Computed values

When wurtzite-phase AlN in which 25% of the cations are replaced by magnesium and 25% by zirconium, with the substituents filling entire cation columns along the polar axis (no external stress, supercell composition Al24Mg12Zr12N48) is calculated with r²SCAN+rVV10, the unit-cell volume per cation site is 23.94 Å^3, the ratio of the c to the a lattice parameter is 1.497 and the internal parameter u averaged over the cell is 0.4058. When wz-GaN:Mg,Ti with 4.17% Mg and 4.17% Ti as percentages of all cation sites (cell relaxed to zero stress, single Ga44Mg2Ti2N48 SQS, all units switched together via the layered hexagonal phase) is calculated with r²SCAN+rVV10, the average volume per cation in the transition-state structure is 22.22 Å^3, the c/a at the transition state is 1.405 and the theoretical bandgap (at the transition state) is 2.0 eV. We ran r²SCAN+rVV10 on polar orthorhombic (Pca21) Hf0.5Zr0.5O2 with Er on 6.25% of the cation sites and compensating vacancies on 1.56% of the O sites ((111) film at 0% biaxial strain, one quasi-random Hf15Zr15Er2O63 cell) and found that its unit-cell volume per cation site is 33.85 Å^3, its mean polar off-site displacement of the anion sublattice from fluorite is 0.272 Å and its σ_in-plane, mean (+ tensile, − compressive) is 0.2 GPa. When Hf0.5Zr0.5O2 (T phase, P42/nmc symmetry) (Hf16Zr16O64 SQS supercell, one configuration, matched to the polar phase's (001) plane at 0% biaxial strain, own lowest-energy orientation) is calculated with r²SCAN+rVV10, the unit-cell volume per cation site is 33.49 Å^3 and the σ_in-plane, mean (+ tensile, − compressive) is 0.9 GPa. We ran r²SCAN+rVV10 on wurtzite Al0.75Sc0.25N with Ga on 8.33% of the cation sites ((0001) film at 0% biaxial strain, one quasi-random Al32Sc12Ga4N48 cell) and found that its unit-cell volume per cation site is 22.62 Å^3, its ratio of the c to the a lattice parameter is 1.559, its internal parameter u averaged over the cell is 0.3895 and its σ_in-plane, mean (+ tensile, − compressive) is 0.0 GPa. We ran r²SCAN+rVV10 on polar orthorhombic (Pca21) ZrO2 with Ga on 6.25% of the cation sites and compensating vacancies on 1.56% of the O sites (fully relaxed at zero stress, one Zr30Ga2O63 special quasirandom structure, uniform switching path that exchanges the polar and spacer layers) and found that its average volume per cation in the transition-state structure is 33.87 Å^3 and its theoretical bandgap (at the transition state) is 4.1 eV. We ran r²SCAN+rVV10 on polar orthorhombic (Pca21) ZrO2 ((001) film at -1% biaxial strain) and found that its unit-cell volume per cation site is 33.44 Å^3, its mean polar off-site displacement of the anion sublattice from fluorite is 0.298 Å and its σ_in-plane, mean (+ tensile, − compressive) is -4.8 GPa. We ran r²SCAN+rVV10 on the non-polar Pbcn phase of HfO2 with 6.25% of the cations replaced by Si (fully relaxed, single Hf30Si2O64 SQS) and found that its unit-cell volume per cation site is 35.21 Å^3.